[r²SCAN] cubic Y2O3 [No. 206], chlorine substitutional on oxygen, net spin 1 μB at charge 0 and 2 μB at charge -1 (remark: the carrier changes its orbital on the way; from an extrapolated curve; such barriers missed their lab check, and real ones can be far lower): classical capture barrier from the configuration-coordinate curves (electron capture at charge 0) = 0.17 eV, Marcus capture barrier (electron capture at charge 0) = 0.16 eV
[r²SCAN] m-HfO2, zirconium substitutional on hafnium neighboring a lanthanum substitutional on hafnium, net spin 1 μB at charge 0 and 0 μB at charge -1 (remark: such barriers missed their lab check, and real ones can be far lower): classical capture barrier from the configuration-coordinate curves (electron capture at charge 0) = 1.38 eV
[r²SCAN] alpha-quartz SiO2 [P3221], C on O's site next to interstitial Li, net spin 1 μB at charge +2 and 2 μB at charge +1, in a metastable form at charge +2 (remark: one charge is never the lowest (negative U); it has rearranged away from the named sites; the pair isn't bound at some charges; one vibration describes it poorly; such barriers missed their lab check, and real ones can be far lower): classical capture barrier from the configuration-coordinate curves (hole capture at charge +1) = 0.36 eV
[HSE] HfZrO4 [Pc], interstitial O, net spin 1 μB at charge -1 and 0 μB at charge -2 (remark: one charge is never the lowest (negative U); the host also self-traps holes; from an extrapolated curve; such barriers missed their lab check, and real ones can be far lower): classical capture barrier from the configuration-coordinate curves (hole capture at charge -2) = 0.02 eV
[HISS] zircon-type HfSiO4, iron substitutional on hafnium, net spin 5 μB at charge -1 and 4 μB at charge -2 (remark: such barriers missed their lab check, and real ones can be far lower): classical capture barrier from the configuration-coordinate curves (electron capture at charge -1) = 2.27 eV, Marcus capture barrier (electron capture at charge -1) = 2.11 eV
[HSE] β-Si3N4, interstitial oxygen atom neighboring an oxygen substitutional on nitrogen, on the N site with 3 Si neighbours at a mean 1.74 Å, net spin 1 μB at charge -2 and 0 μB at charge -3 (remark: one charge is never the lowest (negative U); one vibration describes it poorly; such barriers missed their lab check, and real ones can be far lower): classical capture barrier from the configuration-coordinate curves (electron capture at charge -2) = 0.26 eV, Marcus capture barrier (electron capture at charge -2) = 0.06 eV, Marcus capture barrier (hole capture at charge -3) = 1.16 eV
[HISS] monoclinic ZrO2 [No. 14], gallium substitutional on zirconium, net spin 1 μB at charge 0 and 0 μB at charge -1 (remark: the same atoms are lower as another defect; the carrier changes its orbital on the way; the host also self-traps holes; from an extrapolated curve; such barriers missed their lab check, and real ones can be far lower): classical capture barrier from the configuration-coordinate curves (hole capture at charge -1) = 0.01 eV
[HISS] A-type La2O3, carbon substitutional on oxygen, net spin 1 μB at charge +5 and 0 μB at charge +4, in a metastable form at charge +4 (remark: one charge is never the lowest (negative U); an unsure charge correction; such barriers missed their lab check, and real ones can be far lower): classical capture barrier from the configuration-coordinate curves (electron capture at charge +5) = 0.49 eV, Marcus capture barrier (electron capture at charge +5) = 0.21 eV